At the HSE level, Ge substituting for Ga adjacent to Zn substituting for Ga in β-Ga2O3 (charge +1, spin 1/2, on the Ga site with 4 O at a mean 1.84 Å and the Ga site with 4 O at a mean 1.84 Å, about C1 symmetry, nucleus: Ga with 4 O at 1.81 to 1.91 Å, 1.91 Å from the atom with the most spin) (remark: the isotropic part lacks core polarization) shows a gallium-69 contact hyperfine constant of -65.8 MHz and a b(⁶⁹Ga) (axial hf term, A∥ = a + 2b) of -0.96 MHz.
At the DD-PBE0 on HSE06 geometries level, Ge substituting for Ga adjacent to Li substituting for Ga in GaN (charge 0, spin 1/2, about Cs symmetry, nucleus: Ga with 4 N at 1.93 to 1.96 Å, 1.94 Å from the atom with the most spin, mean of 2 alike) (remark: the isotropic part lacks core polarization) shows a gallium-69 contact hyperfine constant of -89.5 MHz and a b(⁶⁹Ga) (axial hf term, A∥ = a + 2b) of 0.71 MHz.
At the PBEsol on HSE06 geometries level, Mg substituting for Ga adjacent to a H interstitial in GaAs (charge -1, spin 1/2, about Cs symmetry, nucleus: Ga with 4 As at 2.46 to 2.57 Å, 4.21 Å from the atom with the most spin) (remark: this charge is never the stable one; not fully relaxed; the isotropic part lacks core polarization) shows a gallium-69 contact hyperfine constant of 1103 MHz and a b(⁶⁹Ga) (axial hf term, A∥ = a + 2b) of 30.3 MHz.
At the HSE level, Si substituting for Ga adjacent to Te substituting for P in GaP (charge +1, spin 1/2, about C3v symmetry, nucleus: Ga with 4 P at 2.35 to 2.37 Å, 3.35 Å from the atom with the most spin, mean of 3 alike) (remark: this charge is never the stable one; the isotropic part lacks core polarization) shows a gallium-69 contact hyperfine constant of 70.2 MHz and a b(⁶⁹Ga) (axial hf term, A∥ = a + 2b) of 0.92 MHz.
According to PBEsol on HSE06 geometries, Ga substituting for Hf adjacent to N substituting for O in ordered Hf0.5Zr0.5O2 [Pc] (polar orthorhombic phase, Hf and Zr in alternate (001) planes, charge +3, spin 1/2, on the O site with 1 Hf and 2 Zr at a mean 2.11 Å, about C1 symmetry, nucleus: Ga with 4 O at 1.84 to 1.97 Å and 1 N at 1.93 Å, part of the defect, 1.93 Å from the atom with the most spin) (remark: the isotropic part lacks core polarization) has a gallium-69 contact hyperfine constant of 190 MHz and a b(⁶⁹Ga) (axial hf term, A∥ = a + 2b) of 14.7 MHz.